DFT results

| Formula | Space group | Functional | Remark | Result |
|---|---|---|---|---|
| Cu2NiO3 | P2/c | r2SCAN+U | - | max. atomic moment 1.65 Bohr magnetons; saturation magnetisation μ_0M_s 0.00 T |
| Cr$_{5}$Ge$_{3}$C | P6$_{3}$/mcm | r2SCAN | - | max. atomic moment 2.76 Bohr magnetons; saturation magnetisation μ_0M_s 0.89 T; absolute spin polarisation at the Fermi level 72 %; FM stabilisation energy against the most favourable competing order -28.1 meV per magnetic atom |
| Mo$_{3}$PN$_{4}$ | P-42c | r2SCAN+rVV10 | - | max. atomic moment 0.80 Bohr magnetons; saturation magnetisation μ_0M_s 0.03 T; absolute spin polarisation at the Fermi level 30 %; FM stabilisation energy against the most favourable competing order -271 meV per magnetic atom |
| WFePt$_{2}$ | I4/mmm | r2SCAN | - | max. atomic moment 2.89 Bohr magnetons; saturation magnetisation μ_0M_s 0.45 T; absolute spin polarisation at the Fermi level 29 %; FM stabilisation energy against the most favourable competing order 6.3 meV per magnetic atom |
| FeNbO$_{2}$F$_{4}$ | Pc | r2SCAN+U+rVV10 | - | max. atomic moment 4.08 Bohr magnetons; saturation magnetisation μ_0M_s 0.00 T; FM stabilisation energy against the most favourable competing order -61 meV per magnetic atom |
| CaFeTe$_{2}$ | R-3m | r2SCAN | - | max. atomic moment 3.47 Bohr magnetons; saturation magnetisation μ_0M_s 0.00 T; FM stabilisation energy against the most favourable competing order -9.5 meV per magnetic atom |
| Sc$_{3}$Co$_{3}$Ga$_{2}$Sn | P-62m | r2SCAN | the magnetic order is undecided | max. atomic moment 1.57 Bohr magnetons; saturation magnetisation μ_0M_s 0.00 T; absolute spin polarisation at the Fermi level 0.00 %; FM stabilisation energy against the most favourable competing order -12.4 meV per magnetic atom |
| Cu$_{4}$VO$_{4}$ | Immm | HSE06 | - | max. atomic moment 0.81 Bohr magnetons; saturation magnetisation μ_0M_s 0.00 T; FM stabilisation energy against the most favourable competing order -8 meV per magnetic atom |
| ScMgNi$_{5}$ | P-3m1 | r2SCAN | the magnetic order is undecided | max. atomic moment 0.50 Bohr magnetons; saturation magnetisation μ_0M_s 0.16 T; absolute spin polarisation at the Fermi level 33 %; FM stabilisation energy against the most favourable competing order 0.0 meV per magnetic atom |
| Y$_{2}$TiAl | Fm-3m | r2SCAN | - | max. atomic moment 1.99 Bohr magnetons; saturation magnetisation μ_0M_s 0.00 T; absolute spin polarisation at the Fermi level 0.00 %; FM stabilisation energy against the most favourable competing order -47 meV per magnetic atom |
| AgFe$_{4}$F$_{14}$ | P2$_{1}$/c | r2SCAN+U | - | max. atomic moment 4.09 Bohr magnetons; saturation magnetisation μ_0M_s 0.00 T; FM stabilisation energy against the most favourable competing order -102 meV per magnetic atom |
| K$_{3}$CrMn$_{2}$P$_{3}$ | Cmme | r2SCAN | - | max. atomic moment 3.86 Bohr magnetons; saturation magnetisation μ_0M_s 0.00 T; FM stabilisation energy against the most favourable competing order -340 meV per magnetic atom |
| Mn$_{2}$GaSi | P4/mmm | r2SCAN | - | max. atomic moment 3.00 Bohr magnetons; saturation magnetisation μ_0M_s 0.00 T; absolute spin polarisation at the Fermi level 0.00 %; FM stabilisation energy against the most favourable competing order -28 meV per magnetic atom |
| Y$_{6}$CrGe | Pmc2$_{1}$ | r2SCAN | - | max. atomic moment 3.85 Bohr magnetons; saturation magnetisation μ_0M_s 0.13 T; absolute spin polarisation at the Fermi level 35 %; FM stabilisation energy against the most favourable competing order 21 meV per magnetic atom |
| Zr$_{3}$Ti$_{2}$Mn$_{3}$ | P6mm | r2SCAN | the magnetic order is undecided | max. atomic moment 3.15 Bohr magnetons; saturation magnetisation μ_0M_s 0.07 T; absolute spin polarisation at the Fermi level 6 %; FM stabilisation energy against the most favourable competing order -139 meV per magnetic atom |
| Co$_{2}$ZrNbF$_{12}$ | R-3 | r2SCAN+U+rVV10 | the magnetic order is undecided | max. atomic moment 2.63 Bohr magnetons; saturation magnetisation μ_0M_s 0.00 T; FM stabilisation energy against the most favourable competing order 0.0 meV per magnetic atom |
| ordered Zr$_{0.5}$Ti$_{0.5}$Mn$_{2}$ | P6$_{3}$mc | PBEsol | the magnetic order is undecided | max. atomic moment 0.40 Bohr magnetons; saturation magnetisation μ_0M_s 0.00 T; absolute spin polarisation at the Fermi level 0.00 %; FM stabilisation energy against the most favourable competing order -1 meV per magnetic atom |
| Mn2GeO5 | C2/c | r2SCAN+U | - | max. atomic moment 3.34 Bohr magnetons; saturation magnetisation μ_0M_s 0.00 T; FM stabilisation energy against the most favourable competing order -30 meV per magnetic atom |
| Sc$_{4}$B$_{3}$Bi | C2/m | r2SCAN | the magnetic order is undecided | max. atomic moment 0.70 Bohr magnetons; saturation magnetisation μ_0M_s 0.00 T; absolute spin polarisation at the Fermi level 0.00 % |
| ZnPdV$_{2}$O$_{6}$ | C2/m | r2SCAN+U | the magnetic order is undecided | max. atomic moment 0.51 Bohr magnetons; saturation magnetisation μ_0M_s 0.04 T; absolute spin polarisation at the Fermi level 73 %; FM stabilisation energy against the most favourable competing order 0.0 meV per magnetic atom |
| Cu$_{5}$AlO$_{4}$ | R3m | r2SCAN | the magnetic order is undecided | max. atomic moment 0.38 Bohr magnetons; saturation magnetisation μ_0M_s 0.05 T; absolute spin polarisation at the Fermi level 80 %; FM stabilisation energy against the most favourable competing order 0.0 meV per magnetic atom |
| LaTiAg$_{6}$ | R3m | r2SCAN | the magnetic order is undecided | max. atomic moment 1.08 Bohr magnetons; saturation magnetisation μ_0M_s 0.00 T; absolute spin polarisation at the Fermi level 0.00 %; FM stabilisation energy against the most favourable competing order -2 meV per magnetic atom |
| CuPtMo$_{2}$S$_{6}$ | P-3m1 | r2SCAN+rVV10 | the magnetic order is undecided | max. atomic moment 0.34 Bohr magnetons; saturation magnetisation μ_0M_s 0.00 T; absolute spin polarisation at the Fermi level 0.00 %; FM stabilisation energy against the most favourable competing order -1 meV per magnetic atom |
| CrV3O8 | C2 | r2SCAN+U | - | max. atomic moment 2.36 Bohr magnetons; saturation magnetisation μ_0M_s 0.48 T; FM stabilisation energy against the most favourable competing order 10 meV per magnetic atom |